Simulation summary

Crystal, Space group, Theory, Energy of mixing from Sr4Zn3F14 and Ba4Zn3F14 in the P-62m structure [meV/atom]
Ba2Sr2Zn3F14, P3, r2SCAN, 3.197